Simulation summary

We ran r2SCAN on TaW$_{2}$B$_{6}$ (R-3m) (uniaxial ε_[11-20] = -1.5%, ε$_{⊥}$ = 0) and found that its mean distance to the nearest neighbour is 1.928 Å, its shortest distance from W to its first shell of neighbours is 2.312 Å and its longest distance from W to its first shell of neighbours is 2.492 Å.
We ran r2SCAN on ordered HgSe$_{0.75}$Te$_{0.25}$ (P3m1) (using the Cd$_{4}$Se$_{3}$Te cell parameters) and found that its mean distance to the nearest neighbour is 2.680 Å and its mean distance from the Hg site to its 4 nearest neighbours is 2.704 Å.
We ran r2SCAN on ThNBr (P4/nmm) (-1.5% biaxial strain in (001), no Poisson relaxation) and found that its mean distance to the nearest neighbour is 2.654 Å, its shortest distance from N to its first shell of neighbours is 2.326 Å and its longest distance from N to its first shell of neighbours is 2.326 Å.
We ran r2SCAN on Ba$_{4}$As$_{2}$HBr (R-3m) (+3% biaxial strain in (0001), no Poisson relaxation) and found that its mean distance to the nearest neighbour is 3.323 Å, its shortest distance from Br to its first shell of neighbours is 3.609 Å and its longest distance from Br to its first shell of neighbours is 3.609 Å.